Q: What does DD-RSH-CAM give for K on Ba's site in rock-salt BaTe in Fm-3m (remark: further charges may be stable)?
A: The E(-/+) - E_VBM is 0.17 eV and the E_CBM - E(-/+) is 2.59 eV.

Q: What does r2SCAN+rVV10 with HSE06 band edges give for Mn_In in InCdAgS3 in #8?
A: The acceptor ionization energy (-/0) is 0.39 eV and the E_CBM - E(-/0) is 0.86 eV.

Task: estimate the r2SCAN with HSE06 band edges result for Mg_Cu in stannite SnCdCu2S4 (growth conditions giving the lowest defect formation energy).
Answer: formation energy (EF = Eg/2) 0.36 eV

Q: What does r²SCAN give for the Be2MgSe3(010) surface in #9 (MgBeSe-terminated, with Se beneath)?
A: The surface energy per unit area is 0.52 J m⁻².

Task: estimate the HSE06 result for the SnPtSe(021) surface in #29 (terminated by a half-occupied layer of Se, with Sn, Pt, Se and Sn beneath, from the bulk band edges).
Answer: ionization potential 5.10 eV

Task: estimate the r2SCAN with HSE06 band edges result for interstitial N in anatase TiO2 in I41/amd.
Answer: zero-phonon line for hole capture in charge state -1 2.01 eV, reorganization energy for hole capture by the q = -1 defect 1.11 eV, avg. phonon energy (h⁺ capture at q = -1) 57 meV, lower bound on the HR factor for hole capture at charge -1 19.7, crossing-point barrier for nonradiative multiphonon hole capture by the center in charge state -1 0.18 eV and Eem (radiative h⁺ capture, initial charge -1) 0.89 eV

Task: estimate the r2SCAN with HSE06 band edges result for V_Zn in ZnAgPS4 in #33 (remark: further charges may be stable).
Answer: unpaired electron count at charge 0 0.00, unpaired electron count at charge -1 1 and unpaired electron count at charge -2 0.00

Q: What does r2SCAN+rVV10 with HSE06 band edges give for N_S in InAgSeS in #9?
A: The acceptor ionization energy (-/0) is 0.54 eV and the E_CBM - E(-/0) is 0.69 eV.

Q: What does r²SCAN give for the Al20Cr2U(111) surface in #227 (U-terminated, with 3 Al beneath and, on the other side, terminated by 3 Al, with 3 Al and 6 Al beneath)?
A: The average surface energy is 1.16 J m⁻² and the mean surface stress (fxx + fyy)/2 (tension positive) is 2.0 N/m.

Task: estimate the HSE06 result for N_O in bixbyite In2O3 in #206.
Answer: zero-phonon line for hole capture in charge state -1 1.93 eV, reorganization energy for hole capture by the q = -1 defect 0.90 eV, avg. phonon energy (h⁺ capture at q = -1) 47 meV, lower bound on the HR factor for hole capture at charge -1 19.2, crossing-point barrier for nonradiative multiphonon hole capture by the center in charge state -1 0.29 eV and Eem (radiative h⁺ capture, initial charge -1) 1.03 eV

Task: estimate the r2SCAN with HSE06 band edges result for Fe_Ge in triclinic CaGe2O5 (Wyckoff position 1b at (0, 0, 0.5), most favourable chemical potential limit for the defect).
Answer: formation energy (EF = Eg/2) 1.10 eV

Q: What does HSE06 give for C interstitial migration in SiGe (ordered zinc-blende, q = 0)?
A: The three-dimensional diffusion barrier is 0.89 eV.

Task: estimate the r²SCAN result for Zn2GeSiN4 in #82.
Answer: closest Si–N contact distance 1.75 Å, closest Ge–N contact distance 1.86 Å and closest Zn–N contact distance 2.03 Å

Task: estimate the r²SCAN result for V_As (q = 0) in Ni5SrAs3 in #63 (Wyckoff site 8f, x = 0, y = 0.38, z = 0.54, As-rich chemical potential).
Answer: formation energy before relaxation 3.13 eV and total magnetic moment change ΔM 0.0 μB

Q: What does r²SCAN give for Ti2BaAs2O in #123?
A: The heat of formation is -1.82 eV/atom.

Task: estimate the r²SCAN result for the GaMnCu2S4(001) surface in #121 (terminated by a half-occupied layer of Cu, with 2 S beneath).
Answer: perpendicular relaxation of the outermost copper atoms away from the slab's central plane -1.17 Å